Computed values

* LiIn₂SbTe₂ (I4̄m2), (110)-plane biaxial strain: +0.75%: TM energy relative to the unstrained cell 0.140 meV/atom, mean in-plane stress, positive in tension 0.250 GPa
* MgHg₃S₄ (P3m1), +6.75% [11̄00]/[0001] shear strain: DFT (PBEsol) energy relative to the unstrained cell 4.749 meV/atom, shear stress 0.919 GPa
* Ga₅Al₃Sb₄As₄ (Amm2), uniaxial strain ∥ [100]: +1.5%: DFT (r2SCAN) energy relative to the unstrained cell 1.808 meV/atom, uniaxial stress, positive in tension 1.480 GPa
* Zn₂TeSe (Cm), under biaxial strain of +2.4% in the (001) plane, other dimensions fixed: DFT (PBEsol) (remark: doubtful) energy relative to the unstrained cell 7.924 meV/atom
* SnSi₆C (P4̄2m), (001)-plane biaxial strain: +1.2%: GFN1-xTB (tight binding) energy relative to the unstrained cell 2.231 meV/atom, mean in-plane stress, positive in tension 1.530 GPa
* antiperovskite Sr₃SnO, uniaxial strain ∥ [001]: +1.6%: PBEsol+D3 energy relative to the unstrained cell 1.973 meV/atom, uniaxial stress, positive in tension 1.509 GPa
* B20 RuGe, +2% strain along the [111] axis, no transverse cell relaxation: DFT (r2SCAN) energy relative to the unstrained cell 5.754 meV/atom, uniaxial stress, positive in tension 6.561 GPa
* ScZrRuCo (P4mm), (100)-plane biaxial strain: +1.2%: PET-OMat-S (machine-learned potential) energy relative to the unstrained cell 4.153 meV/atom, mean in-plane stress, positive in tension 3.285 GPa
* CaTe (P6₃/mmc), uniaxial strain ∥ [11̄00]: +1%: DFT (PBEsol) energy relative to the unstrained cell 0.479 meV/atom, uniaxial stress, positive in tension 0.514 GPa
* beta-Si₃N₄ (P6₃/m), uniaxial strain ∥ [112̄0]: -1.5%: MACE-MPA-0 (machine-learned potential) energy relative to the unstrained cell 2.461 meV/atom, uniaxial stress, positive in tension -4.926 GPa
* zinc-blende BeS, (110)-plane biaxial strain: -1%: DFT (r2SCAN) energy relative to the unstrained cell 2.065 meV/atom, mean in-plane stress, positive in tension -2.324 GPa
* wurtzite CdTe (P63mc), +1% uniaxial strain along [0001], other dimensions held: CHGNet 0.3.0 (machine-learned potential) energy relative to the unstrained cell 0.444 meV/atom, uniaxial stress, positive in tension 0.401 GPa
* CsLiCu₂Br₄ (I222), uniaxial strain ∥ [100]: +0.5%: MACE-MPA-0+D3(BJ) (machine-learned potential) energy relative to the unstrained cell 0.042 meV/atom, uniaxial stress, positive in tension 0.084 GPa
* Ba₂IrO₄ (I4/mmm), +2.4% [100]/[001] shear strain: PET-OMat-S (machine-learned potential) energy relative to the unstrained cell 1.248 meV/atom, shear stress 1.085 GPa
* Bi₂S₂Te (C2/m), +1.5% strain along the [100] axis, no transverse cell relaxation: rev-vdW-DF2 energy relative to the unstrained cell 1.638 meV/atom, uniaxial stress, positive in tension 1.169 GPa
* Mg₂La₂Pd (I4/mmm), under biaxial strain of +3% in the (001) plane, other dimensions fixed: HSEsol energy relative to the unstrained cell 15.10 meV/atom, mean in-plane stress, positive in tension 2.844 GPa